Computed values

Within DFT (r2SCAN), Ti2PbSrO6 (space group Fm-3m) (remark: doubtful: it includes the strain energy of another functional's geometry) is found to have an E_f of -3.03 eV atom⁻¹.
Within DFT (PBE), NbTiPb2O6 (space group P4/mmm) (remark: doubtful: it includes the strain energy of another functional's geometry) is found to have an E_f of -2.13 eV atom⁻¹.
Within SevenNet-l3i5 (machine-learned potential), GeZr2O6 (space group C222) is found to have an E_f of -2.61 eV atom⁻¹.
Within DFT (PBEsol), Sn2Ni3Sb2 (space group C2/m) (remark: doubtful: it includes the strain energy of another functional's geometry) is found to have an E_f of -0.24 eV atom⁻¹.
Within DFT (PBEsol), NbTaN2 (space group Pmma) is found to have an E_f of -1.29 eV atom⁻¹.
NbTaP2 (space group C2) was studied in PET-OMAD-S (machine-learned potential), where its E_f equals -1.07 eV atom⁻¹.
Within optB88-vdW, Ag2Co (space group Fm-3m) (remark: doubtful: it includes the strain energy of another functional's geometry) is found to have an E_f of 0.81 eV atom⁻¹.
Within PET-OMAD-S (machine-learned potential), Y2Rb3P3 (space group R-3m) is found to have an E_f of -0.44 eV atom⁻¹.
Re2LaSiC (space group Cmcm) was studied in DFT (PBE), where its E_f equals -0.43 eV atom⁻¹.
Al2PCl (space group R-3m) was studied in PET-OMat-S (machine-learned potential), where its E_f equals -0.37 eV atom⁻¹.
CoP2O6 (space group P4_2/mnm) was studied in rSCAN (remark: doubtful: it includes the strain energy of another functional's geometry), where its E_f equals -1.71 eV atom⁻¹.
Within DFT (r2SCAN), HfSn2O6 (space group P-3m1) (remark: doubtful: it includes the strain energy of another functional's geometry) is found to have an E_f of -2.36 eV atom⁻¹.
Within PBEsol+D3(BJ), Ga4N3P (space group Imm2) (remark: doubtful: it includes the strain energy of another functional's geometry) is found to have an E_f of -0.05 eV atom⁻¹.
Within LAK, YLaO3 (space group P3m1) (remark: doubtful: it includes the strain energy of another functional's geometry) is found to have an E_f of -3.79 eV atom⁻¹.
Li3Ba4Co2P6 (space group Cmcm) was studied in DFT (PBE), where its E_f equals -0.69 eV atom⁻¹.
Within DFT (PBE), Ni12Fe5Sm2 (space group R-3m) is found to have an E_f of -0.18 eV atom⁻¹.